First-principles data

| Compound | Symmetry | Case | Method | E_vac − E_F [eV] |
|---|---|---|---|---|
| Ca3Ir2Ge4 | #12 | (010) surface, t_film = 6.4 Å | vdW-DF3-opt2 | 4.0 |
| Ta5Mo2 | #12 | (001) surface, t_film = 7.2 Å | r²SCAN | 3.7 |
| V4NiGa | #65 | (100) surface, t_film = 5.9 Å | HISS | 4.4 |
| Ti2PSe2 | R-3m | sheet, 1 layer | HISS | 5.4 |